LDA (VWN) gives VCrS4 (space group No. 187) a magnetic moment of 0.0 μB/atom.
MACE-MPA-0 (machine-learned potential) gives NiPdSi2 (space group No. 6) a volume of 13 Å³/atom.
r2SCAN meta-GGA predicts that IrCoAl2 (space group Fm-3m) has a lowest optical phonon at the zone centre (negative if imaginary) of 212.4 cm⁻¹.
PET-OMat-S (machine-learned potential) predicts that NiCo3GeSi3 (space group No. 146) (remark: without LO-TO splitting) has a highest zone-center phonon of 405 cm-1.
HSE06 hybrid DFT predicts that CdI2-type hafnium disulfide has a calculated band gap of 1.7 eV. In experiments on HfS2 (P-3m1), the band gap is 1.9 eV.
GGA-PBEsol gives InBN2 (space group R3m) (at 10 GPa) a hole mass (harmonic mean over directions) of 0.379 m_e.
GGA-PBEsol predicts that 33R-silicon carbide (-1.5% uniaxial strain along [11-20]) has a hole mass (harmonic mean over directions) of 0.699 m_e, an energy relative to the unstrained cell of 3.503 meV/atom and a uniaxial stress, positive in tension of -7.237 GPa. Experiment gives unstrained SiC (4H, P63mc) a hole mass of 1 m_e (density-of-states).
GGA-PBEsol predicts that RuCoSi4 (space group R-3m) (at 1.5 GPa) has a density of states within about 0.2 eV of the Fermi level of 0.355 states/eV per atom.
optB86b-vdW gives Ti2SrSi2 (space group No. 164) a volume of 24 Å³/atom.
PW91 predicts that InSc5N6 (space group No. 12) has a calculated band gap of 0.5 eV.
HSE06 hybrid DFT predicts that half-Heusler BiNiSc (-2.4% biaxial strain in the (001) plane) has a calculated band gap of 0.2 eV.
rev-vdW-DF2 predicts that SiH (space group P-3m1) (-2% biaxial strain in the (0001) plane) has a calculated band gap of 2.0 eV.
GGA-PBE gives Al4FeHgSe8 (space group No. 216) a largest spin moment on one atom of 3.336 μB.
WC gives NbLaPb2O6 (space group No. 25) a calculated band gap of 1.8 eV.
SevenNet-l3i5 (machine-learned potential) gives Ge3Si3N8 (space group No. 174) (-2% biaxial strain in the (0001) plane) a volume of 11 Å³/atom.
PET-MAD-S 1.6+D3(BJ) (machine-learned potential) gives sodium hydrosulfide (space group No. 11) a volume of 16 Å³/atom.
GGA-PBE predicts that a freestanding sheet of Sn2NbSSe5 (-1% biaxial strain in its plane) (remark: doubtful) has a work function of 5.3 eV.
GGA-PBEsol predicts that lithium indium oxide (space group No. 187) has an electron effective mass of 0.17 m_e.
GGA-PBE predicts that NbTiAlO6 (space group No. 102) has a hole mass (harmonic mean over directions) of 1.999 m_e.
rigid-ion Morse (force field) predicts that SnSi3O8 (space group No. 10) (+3.6% shear strain between [010] and [100]) has an energy relative to the unstrained cell of 3.200 meV/atom and a shear stress of 3.383 GPa.
GGA-PBEsol gives Ca3TaO4 (space group Pm-3m) (on the lattice of Ca3VO4) a mean distance to the nearest neighbour of 2.314 Å and a mean distance from the Ta site to its 6 nearest neighbours of 2.314 Å.
PBE+D3(BJ) gives Ti2SSeTe2 (space group No. 156) a density of 5.709 g/cm³, a mean distance to the nearest neighbour of 2.584 Å, a lattice constant a of 3.549 Å and a lattice constant c of 24.64 Å.
DFT-LDA gives ZnAg (space group No. 123) a calculated band gap of 0.0 eV. Experiment gives ZnAg (phase not stated) a band gap of 0 eV (metallic, no gap).
GGA-PBEsol predicts that GaAlNP (space group P3m1) (+1% uniaxial strain along [0001]) has a lattice constant a of 3.450 Å, a lattice constant c of 5.866 Å, a density of 3.891 g/cm³, a mean distance to the nearest neighbour of 2.063 Å, a shortest distance from Al to its first shell of neighbours of 2.043 Å and a longest distance from Al to its first shell of neighbours of 2.043 Å.